Computed values

Calculations on the vacancy-C pair (VN–CN) in c-boron nitride (charge -1, spin 1/2, about Cs symmetry, nucleus: B with 4 N at 1.55 to 1.56 Å, 2.52 Å from the atom with the most spin, mean of 2 alike) with DD-PBE0 on HSE06 geometries yield an isotropic hyperfine parameter a for ¹¹B of 10.9 MHz, a dipolar hyperfine coupling T of ¹¹B (A∥ = a_iso + 2T) of 1.24 MHz, a ¹¹B quadrupolar coupling constant C_Q of -0.10 MHz and a spin density integrated over the atom's Voronoi cell of 0.011 electrons.